DFT results

Crystal, Space group, Theory, Enthalpy of mixing ΔH_mix from the P42/mnm end members ZnO and ZnSe [meV/atom]
Zn4SeO3, Amm2, SevenNet-l3i5 (machine-learned potential), 143.5